First-principles data

| crystal | space group | case | method | remark | result | experimental value |
|---|---|---|---|---|---|---|
| Ti4NiAg | P4/mmm | +2% biaxial strain in the (110) plane, other dimensions held | DFT (LDA) | - | DOS near EF (about ±0.2 eV) 0.763 states/eV per atom | - |
| W5Mo4Fe | P4/mmm | on the lattice of Nb5Mo4Fe | DFT-PBEsol | - | DOS near EF (about ±0.2 eV) 0.611 states/eV per atom; spin polarization near EF -1.72 %; largest local spin magnetic moment μ_spin 2.067 μ_B | - |
| Ni2CuSn | Fm-3m | - | DFT-PBEsol | - | DOS near EF (about ±0.2 eV) 0.537 states/eV per atom; average Fermi velocity 6.231 10⁵ m/s | - |
| Ag7Tl | Fm-3m | - | WC | doubtful: the k-mesh, or the interpolation on it, may be too coarse | DOS near EF (about ±0.2 eV) 0.224 states/eV per atom | - |
| TiCo4Al3 | I4/mmm | at 9 GPa | DFT (LDA) | - | DOS near EF (about ±0.2 eV) 0.784 states/eV per atom; largest local spin magnetic moment μ_spin 0.000 μ_B | - |
| HfN (hafnium mononitride) | P6_3/mmc | started as NiAs type | DFT-PBEsol | - | DOS near EF (about ±0.2 eV) 0.375 states/eV per atom; average Fermi velocity 4.946 10⁵ m/s; isotropic shear modulus μ (Hill approximation) 142.0 GPa; Young's modulus E in the Hill approximation 361.3 GPa; C11 467.3 GPa; C12 130.6 GPa | HfN (fcc, Fm-3m): Young's modulus = 530 GPa; HfN (rock salt, Fm-3m): shear modulus = 174 GPa |
| La4NbAs2Te | P2/m | on the lattice of La4SbAs2Te | r²SCAN+SOC | - | DOS near EF (about ±0.2 eV) 1.018 states/eV per atom | - |
| Pt2Ni3Pb4 | P3m1 | -2.25% biaxial strain in the (0001) plane, other dimensions held | r²SCAN+SOC | - | DOS near EF (about ±0.2 eV) 0.480 states/eV per atom; elastic strain energy 16.73 meV per atom; mean in-plane stress σ∥ (positive = tensile) -6.718 GPa | - |
| Zr3NbTi2Ge4 | Amm2 | - | r²SCAN-L | - | DOS near EF (about ±0.2 eV) 0.813 states/eV per atom | - |
| La2Rh4FeBi3 | P-4m2 | - | AM05 | not the ground state | DOS near EF (about ±0.2 eV) 0.776 states/eV per atom; spin polarization near EF -18.38 %; largest local spin magnetic moment μ_spin 2.925 μ_B | - |
| AuAl | Cmmm | - | DFT (LDA) | - | DOS near EF (about ±0.2 eV) 0.211 states/eV per atom; average Fermi velocity 12.68 10⁵ m/s | - |
| CaMg2Co | Cmcm | on the lattice of CaMg2Ir | vdW-DF2 | - | DOS near EF (about ±0.2 eV) 0.751 states/eV per atom | - |
| Sc2Ti6N | Fm-3m | - | DFT-PBEsol | - | DOS near EF (about ±0.2 eV) 1.264 states/eV per atom | - |
| Hf2Ti2MoIr3 | I-4m2 | +0.5% biaxial strain in the (001) plane | SCAN+rVV10 | doubtful: the average over energy may be far from the value at the Fermi level itself, and can even change the other way | DOS near EF (about ±0.2 eV) 0.419 states/eV per atom | - |
| Li7Cu | Cmmm | - | AM05 | doubtful | DOS near EF (about ±0.2 eV) 0.388 states/eV per atom | - |
| Cd2AlO4 | I4/mmm | - | r²SCAN+D4 | - | DOS near EF (about ±0.2 eV) 0.903 states/eV per atom | - |
| CoPt2Ni6 | C2/m | - | DFT (r2SCAN) | - | DOS near EF (about ±0.2 eV) 0.946 states/eV per atom; spin polarization near EF -72.56 %; largest local spin magnetic moment μ_spin 2.065 μ_B | - |
| YPt2Ge2 | P4/nmm | at 12 GPa | r²SCAN-L | - | DOS near EF (about ±0.2 eV) 0.432 states/eV per atom | - |
| Pt4In3Sn | Fmmm | on the lattice of Pt4In3Ga | optPBE-vdW | - | DOS near EF (about ±0.2 eV) 0.394 states/eV per atom | - |
| NbS2 | R-3m | +4.5% uniaxial strain along [1-100] | OFR2 | - | DOS near EF (about ±0.2 eV) 0.653 states/eV per atom; average Fermi velocity 4.094 10⁵ m/s | - |
| Dy2RePt3Si4 | P-4m2 | - | hybrid DFT (HSE06) | - | DOS near EF (about ±0.2 eV) 0.266 states/eV per atom; spin polarization near EF -1.28 %; largest local spin magnetic moment μ_spin 5.051 μ_B | - |
| NbRuCoAl | Pmmm | - | HSEsol | - | DOS near EF (about ±0.2 eV) 0.312 states/eV per atom; spin polarization near EF 77.45 %; largest local spin magnetic moment μ_spin 1.567 μ_B | - |
| 1T-palladium diselenide | - | - | hybrid DFT (HSE06) | - | DOS near EF (about ±0.2 eV) 0.294 states/eV per atom; average Fermi velocity 4.912 10⁵ m/s | - |
| TaNbTe | P4mm | - | r²SCAN+D3(BJ) | - | DOS near EF (about ±0.2 eV) 0.727 states/eV per atom | - |